{"formula": "Lu₂N", "sg": "P3̄m1, trigonal", "xc": "WC", "density of states N(E) averaged over approximately EF ± 0.2 eV [states/eV per atom]": 0.922, "average Fermi velocity [10⁵ m/s]": 2.807}
{"formula": "Ti₂RuCu", "sg": "Fm3̄m, cubic", "xc": "DFT-PBEsol", "density of states N(E) averaged over approximately EF ± 0.2 eV [states/eV per atom]": 0.792, "average Fermi velocity [10⁵ m/s]": 3.205, "GH [GPa]": 42.93, "E_Hill [GPa]": 119.6, "elastic stiffness c11 [GPa]": 207.6, "elastic stiffness c12 [GPa]": 176.1}
{"formula": "PdCu₄Sb", "sg": "F4̄3m, cubic", "xc": "OFR2", "density of states N(E) averaged over approximately EF ± 0.2 eV [states/eV per atom]": 0.396}
{"formula": "Lu₄SnC₂Bi", "sg": "P6̄m2, hexagonal", "xc": "HSEsol", "density of states N(E) averaged over approximately EF ± 0.2 eV [states/eV per atom]": 0.267, "GH [GPa]": 58.86, "E_Hill [GPa]": 146.4, "elastic stiffness c11 [GPa]": 176.4, "elastic stiffness c12 [GPa]": 55.56, "elastic stiffness c13 [GPa]": 52.92}
{"formula": "NbPtAl₂", "sg": "P4/mmm, tetragonal", "case": "-1.5% uniaxial strain along [001]", "xc": "HISS", "density of states N(E) averaged over approximately EF ± 0.2 eV [states/eV per atom]": 0.354, "average Fermi velocity [10⁵ m/s]": 5.564}
{"formula": "Ta₂TiMoP₄", "sg": "Pmm2, orthorhombic", "xc": "rMS-RPBEl", "density of states N(E) averaged over approximately EF ± 0.2 eV [states/eV per atom]": 0.229}
{"formula": "LuTiSn", "sg": "P4/nmm", "xc": "N12", "density of states N(E) averaged over approximately EF ± 0.2 eV [states/eV per atom]": 1.008}
{"formula": "TiRh₅", "sg": "Cmmm, orthorhombic", "case": "+2% uniaxial strain along [001]", "xc": "DFT (r2SCAN)", "density of states N(E) averaged over approximately EF ± 0.2 eV [states/eV per atom]": 1.032, "strain energy [meV per atom]": 4.355, "applied uniaxial stress (σ > 0 for tension) [GPa]": 5.013}
{"formula": "ScPtCd", "sg": "I4mm, tetragonal", "xc": "HISS", "density of states N(E) averaged over approximately EF ± 0.2 eV [states/eV per atom]": 0.193, "average Fermi velocity [10⁵ m/s]": 8.614}
{"formula": "CaNiMnGe₂", "sg": "I4̄m2, tetragonal", "xc": "mBEEF", "density of states N(E) averaged over approximately EF ± 0.2 eV [states/eV per atom]": 0.447, "near-EF spin polarization [%]": 26.44, "maximum spin magnetic moment on a single atom [μB]": 3.597}
{"formula": "Ni3C", "sg": "R-3c", "case": "+2% biaxial strain in the (10-10) plane, other dimensions held", "xc": "HSEsol", "density of states N(E) averaged over approximately EF ± 0.2 eV [states/eV per atom]": 0.373, "strain energy [meV per atom]": 10.77, "mean in-plane stress (negative in compression) [GPa]": 8.913}
{"formula": "Hf4RhZn", "sg": "P4/mmm", "case": "+3% biaxial strain in the (001) plane", "xc": "DFT-PBEsol", "density of states N(E) averaged over approximately EF ± 0.2 eV [states/eV per atom]": 0.637, "strain energy [meV per atom]": 18.74, "mean in-plane stress (negative in compression) [GPa]": 5.423}
{"formula": "C15 Laves phase BaPd₂", "sg": "Fd3̄m, cubic", "xc": "DFT (r2SCAN)", "density of states N(E) averaged over approximately EF ± 0.2 eV [states/eV per atom]": 0.257, "direction-averaged Drude plasma frequency [eV]": 1.970, "(ρλ)_avg over directions [10⁻¹⁶ Ω m²]": 56.78}
{"formula": "Ti", "sg": "P6/mmm, hexagonal", "xc": "hybrid DFT (HSE06)", "density of states N(E) averaged over approximately EF ± 0.2 eV [states/eV per atom]": 0.421, "average Fermi velocity [10⁵ m/s]": 2.190}
{"formula": "A15 Ta₃Au", "sg": "Pm3̄n, cubic", "case": "+1% uniaxial strain along [001], other dimensions held", "xc": "hybrid DFT (HSE06)", "density of states N(E) averaged over approximately EF ± 0.2 eV [states/eV per atom]": 1.080, "strain energy [meV per atom]": 2.191, "applied uniaxial stress (σ > 0 for tension) [GPa]": 4.056}
{"formula": "LiPdAl2", "sg": "Fm-3m", "xc": "MS0", "density of states N(E) averaged over approximately EF ± 0.2 eV [states/eV per atom]": 0.220, "average Fermi velocity [10⁵ m/s]": 10.95}
{"formula": "Ni₃S₂", "sg": "R32, rhombohedral", "xc": "hybrid DFT (HSE06)", "density of states N(E) averaged over approximately EF ± 0.2 eV [states/eV per atom]": 0.310}
{"formula": "BaPdLi₂", "sg": "R3̄m, rhombohedral", "xc": "DFT (LDA)", "density of states N(E) averaged over approximately EF ± 0.2 eV [states/eV per atom]": 0.639, "average Fermi velocity [10⁵ m/s]": 3.154}
{"formula": "Ge₅C₃", "sg": "R3m, rhombohedral", "case": "on the lattice of Si5C3", "xc": "DFT (r2SCAN)", "density of states N(E) averaged over approximately EF ± 0.2 eV [states/eV per atom]": 0.159}
{"formula": "CaMgZn₂In", "sg": "I4̄m2, tetragonal", "case": "on the lattice of CaMgZn2Al", "xc": "rVV10", "density of states N(E) averaged over approximately EF ± 0.2 eV [states/eV per atom]": 0.479}
{"formula": "AgCuSb", "sg": "F-43m", "xc": "DFT (LDA)", "density of states N(E) averaged over approximately EF ± 0.2 eV [states/eV per atom]": 0.316, "average Fermi velocity [10⁵ m/s]": 10.45, "GH [GPa]": 27.02, "E_Hill [GPa]": 74.53, "elastic stiffness c11 [GPa]": 134.3, "elastic stiffness c12 [GPa]": 87.24}
{"formula": "LuAu₂In₂", "sg": "I4/mmm, tetragonal", "xc": "HSE12", "remark": "doubtful", "density of states N(E) averaged over approximately EF ± 0.2 eV [states/eV per atom]": 0.335}
{"formula": "ordered Ta₀.₅Nb₀.₅W₀.₅Mo₀.₅", "sg": "P4mm, tetragonal", "xc": "DFT-PBEsol", "density of states N(E) averaged over approximately EF ± 0.2 eV [states/eV per atom]": 0.601, "average Fermi velocity [10⁵ m/s]": 7.218, "GH [GPa]": 86.03, "E_Hill [GPa]": 231.3, "elastic stiffness c11 [GPa]": 402.6, "elastic stiffness c12 [GPa]": 171.8, "measured": "Ta0.5Nb0.5W0.5Mo0.5 (Im-3m): Young's modulus 220 GPa (296 K, from compression stress-strain curve, compression test)"}
{"formula": "GaCu₃", "sg": "Pm3̄m, cubic", "xc": "hybrid DFT (HSE06)", "density of states N(E) averaged over approximately EF ± 0.2 eV [states/eV per atom]": 0.235, "average Fermi velocity [10⁵ m/s]": 13.32}